Calculated properties

Compound & Space group & Theory & Remark & Result \\
\hline
V-Pd-Zn compound VPd₂Zn & Fmmm & PET-OMat-S (machine-learned potential) & - & Voigt–Reuss–Hill shear modulus 66.10 GPa; Hill Young's modulus E_H 170.9 GPa; largest normal-mode wavenumber at the simulation cell's Brillouin-zone center 235.3 cm-1; ν (Hill average) 0.293; speed of sound (longitudinal, polycrystalline) 4.899 km/s; transverse sound velocity v_t of the polycrystalline aggregate 2.652 km/s \\
Ba-Pt compound BaPt₃ & R-3m & MACE-MPA-0 (machine-learned potential) & - & Voigt–Reuss–Hill shear modulus 29.90 GPa; Hill Young's modulus E_H 79.74 GPa; C11 217.1 GPa; C12 73.96 GPa; C13 10.37 GPa; C33 134.5 GPa \\
Pb5S3Se2 & C2/m & PET-OMAD-S (machine-learned potential) & - & Voigt–Reuss–Hill shear modulus 24.46 GPa; Hill Young's modulus E_H 63.27 GPa; ν (Hill average) 0.293; speed of sound (longitudinal, polycrystalline) 3.234 km/s; transverse sound velocity v_t of the polycrystalline aggregate 1.749 km/s; elastic Debye temperature θ_D 194.2 K \\
lanthanum carbide (LaC₈) & P6/mmm & MACE-MPA-0 (machine-learned potential) & - & Voigt–Reuss–Hill shear modulus 90.72 GPa; Hill Young's modulus E_H 238.1 GPa; C11 604.3 GPa; C12 114.9 GPa; C13 44.74 GPa; C33 364.0 GPa \\
GeMgN₂ & P3m1 & AM05 & - & Voigt–Reuss–Hill shear modulus 72.37 GPa; Hill Young's modulus E_H 184.6 GPa; C11 250.0 GPa; C12 95.61 GPa; C13 65.69 GPa \\
AlGaIn₂Se₂Te₂ & P1 & PET-MAD-S 1.6 (machine-learned potential) & - & Voigt–Reuss–Hill shear modulus 11.82 GPa; Hill Young's modulus E_H 29.81 GPa; largest normal-mode wavenumber at the simulation cell's Brillouin-zone center 379.0 cm-1; ΔE_mix vs. Cm In₂AlGaSe₄ and Cm In₂AlGaTe₄ 5.309 meV atom⁻¹; ν (Hill average) 0.261; speed of sound (longitudinal, polycrystalline) 2.674 km/s \\
Ba-Ni-Zn compound BaNiZn & P-6m2 & PET-OMat-S (machine-learned potential) & - & Voigt–Reuss–Hill shear modulus 15.98 GPa; Hill Young's modulus E_H 42.59 GPa; C11 66.94 GPa; C12 43.67 GPa; C13 24.60 GPa; C33 65.05 GPa \\
Ag₂CdGeTe₄ & I-4 & SevenNet-l3i5 (machine-learned potential) & - & Voigt–Reuss–Hill shear modulus 10.61 GPa; Hill Young's modulus E_H 28.86 GPa; C11 43.71 GPa; C12 29.40 GPa; C13 30.11 GPa; C33 41.62 GPa \\
Ge₂Pb₂S₃Se & R-3m & PET-OMAD-S (machine-learned potential) & - & Voigt–Reuss–Hill shear modulus 29.25 GPa; Hill Young's modulus E_H 75.33 GPa; C11 94.87 GPa; C12 28.32 GPa; C13 50.41 GPa; C33 86.07 GPa \\
P₃Si₂Sn & P1 & rVV10 & - & Voigt–Reuss–Hill shear modulus 24.52 GPa; Hill Young's modulus E_H 60.72 GPa; largest normal-mode wavenumber at the simulation cell's Brillouin-zone center 486.4 cm-1; ΔE_mix vs. R3m SnP and R3m SiP 25.43 meV atom⁻¹; ν (Hill average) 0.238 \\
Ga₄O₁₂SbSc₃ & P2 & MACE-MPA-0+D3(BJ) (machine-learned potential) & - & Voigt–Reuss–Hill shear modulus 52.40 GPa; Hill Young's modulus E_H 135.1 GPa; largest normal-mode wavenumber at the simulation cell's Brillouin-zone center 728.8 cm-1; ν (Hill average) 0.289; speed of sound (longitudinal, polycrystalline) 5.954 km/s; transverse sound velocity v_t of the polycrystalline aggregate 3.243 km/s \\
CdLi₂SeSiTe₃ & Cm & DFT (PBEsol) & - & Voigt–Reuss–Hill shear modulus 11.66 GPa; Hill Young's modulus E_H 31.11 GPa; ν (Hill average) 0.334; speed of sound (longitudinal, polycrystalline) 3.193 km/s; transverse sound velocity v_t of the polycrystalline aggregate 1.595 km/s \\
F₆Li₂Si & P-31m & DFT (PBEsol) & - & Voigt–Reuss–Hill shear modulus 42.46 GPa; Hill Young's modulus E_H 104.7 GPa; C11 115.2 GPa; C12 32.68 GPa; C13 34.18 GPa \\
Co-Al compound Co₅Al & Cmmm & MACE-MPA-0 (machine-learned potential) & - & Voigt–Reuss–Hill shear modulus 74.28 GPa; Hill Young's modulus E_H 194.4 GPa; ν (Hill average) 0.309; speed of sound (longitudinal, polycrystalline) 5.835 km/s; transverse sound velocity v_t of the polycrystalline aggregate 3.069 km/s; elastic Debye temperature θ_D 455.5 K \\
cadmium zinc telluride (Cd₃ZnTe₄) & Pmm2 & Stillinger-Weber (force field) & - & Voigt–Reuss–Hill shear modulus 20.08 GPa; Hill Young's modulus E_H 52.44 GPa; largest normal-mode wavenumber at the simulation cell's Brillouin-zone center 257.9 cm-1; ν (Hill average) 0.306; speed of sound (longitudinal, polycrystalline) 3.509 km/s; transverse sound velocity v_t of the polycrystalline aggregate 1.855 km/s \\
potassium strontium phosphide (KSrP) & F-43m & DFT (PBEsol) & - & Voigt–Reuss–Hill shear modulus 14.53 GPa; Hill Young's modulus E_H 37.44 GPa; C11 57.48 GPa; C12 15.39 GPa; C44 11.30 GPa \\
barium strontium aluminum oxide (BaSrAl₄O₈) & P1 & MACE-MPA-0 (machine-learned potential) & - & Voigt–Reuss–Hill shear modulus 38.02 GPa; Hill Young's modulus E_H 97.95 GPa; largest normal-mode wavenumber at the simulation cell's Brillouin-zone center 894.4 cm-1; ν (Hill average) 0.288; speed of sound (longitudinal, polycrystalline) 5.912 km/s; transverse sound velocity v_t of the polycrystalline aggregate 3.225 km/s \\
Sr-Ir-Ag compound Sr₂Ir₃Ag & R-3m & PET-OMat-S (machine-learned potential) & - & Voigt–Reuss–Hill shear modulus 47.77 GPa; Hill Young's modulus E_H 125.7 GPa; C11 205.9 GPa; C12 110.3 GPa; C13 60.57 GPa; C33 167.1 GPa \\
Na2BiInSe4 & P2/m & SevenNet-0 (machine-learned potential) & - & Voigt–Reuss–Hill shear modulus 16.06 GPa; Hill Young's modulus E_H 41.67 GPa; ν (Hill average) 0.297; speed of sound (longitudinal, polycrystalline) 3.212 km/s; transverse sound velocity v_t of the polycrystalline aggregate 1.726 km/s; elastic Debye temperature θ_D 192.7 K \\
Mn-Ru-Al compound Mn₂RuAl₃ & P4/mmm & hybrid DFT (HSE06) & doubtful & Voigt–Reuss–Hill shear modulus 86.80 GPa; Hill Young's modulus E_H 207.9 GPa; C11 212.6 GPa; C12 84.67 GPa; C13 79.96 GPa; C33 140.7 GPa \\
Y-Lu-Ru-In compound YLu₅Ru₄In₂ & I4/mmm & PET-MAD-S 1.6 (machine-learned potential) & - & Voigt–Reuss–Hill shear modulus 48.01 GPa; Hill Young's modulus E_H 123.2 GPa; largest normal-mode wavenumber at the simulation cell's Brillouin-zone center 193.6 cm-1; ΔE_mix vs. P4/mmm Y₃Ru₂In and P4/mmm Lu₃Ru₂In 8.691 meV atom⁻¹; ν (Hill average) 0.283; speed of sound (longitudinal, polycrystalline) 3.825 km/s \\
Cd₅SSeTe₃ & P1 & PET-OMAD-S (machine-learned potential) & - & Voigt–Reuss–Hill shear modulus 14.07 GPa; Hill Young's modulus E_H 38.25 GPa; largest normal-mode wavenumber at the simulation cell's Brillouin-zone center 258.1 cm-1; ΔE_mix vs. I-4 Cd₅STe₄ and I-4 Cd₅SSe₄ 4.450 meV atom⁻¹; ν (Hill average) 0.359; speed of sound (longitudinal, polycrystalline) 3.357 km/s \\
Mg-Ga compound Mg₃Ga & Pm-3m & PET-OMAD-S (machine-learned potential) & - & Voigt–Reuss–Hill shear modulus 21.19 GPa; Hill Young's modulus E_H 54.12 GPa; C11 63.22 GPa; C12 29.04 GPa; C44 24.47 GPa; ν (Hill average) 0.277 \\
C₃Si & P31m & PET-OMAD-S (machine-learned potential) & - & Voigt–Reuss–Hill shear modulus 245.4 GPa; Hill Young's modulus E_H 571.8 GPa; largest normal-mode wavenumber at the simulation cell's Brillouin-zone center 1094 cm-1; mixing energy relative to Si and C in the P63/mmc structure 264.3 meV atom⁻¹; ν (Hill average) 0.165; Vickers hardness predicted by an empirical model 37.05 GPa \\